compound; case; theory; remark; average sulfur–titanium distance for the bonds that attach the adsorbate to the surface [Å]; average carbon–titanium distance for the bonds that attach the adsorbate to the surface [Å]; mean Bader charge of the largest adsorbed fragment of a molecule [e]; change in the cell's dipole moment from the uninhibited surface (positive if its positive end points outward) [e Å]
clean TiN(100); inhibitor layer of thiophene (bound by thiophene → C4H3S* + ½ H2), 1.78 nm² cell, 0.6 molecules per nm²; r2SCAN+rVV10; "its electronic state is in doubt; this layer may not form"; 2.79; 2.19; -0.66; -0.28